Simulation summary

With r²SCAN+rVV10, we obtain for Hg5SbTe4 (space group R3m) (no spin) a crystallographic density Dx of 7.89 g/cm^3, an energy of cohesion of 1.70 eV per atom and a DOS(EF) of 0.294 per eV per atom.

With r2SCAN, we obtain for Ag3GeTe4 (space group I-42m) a crystallographic density Dx of 6.04 g/cm^3, a signed distance to the hull of all other phases (positive above) of 3 meV/atom, an energy of cohesion of 2.78 eV per atom and a DOS(EF) of 0.63 per eV per atom.

With r2SCAN, we obtain for KAgBi3 (space group I4mm) a crystallographic density Dx of 7.65 g/cm^3, a signed distance to the hull of all other phases (positive above) of 79 meV/atom, an energy of cohesion of 2.25 eV per atom and a DOS(EF) of 0.31 per eV per atom.

Calculations on rhombohedral WTiLi₂O₆ (space group R3) with r2SCAN yield a crystallographic density Dx of 5.41 g/cm^3, a signed distance to the hull of all other phases (positive above) of 21 meV/atom and an energy of cohesion of 5.96 eV per atom.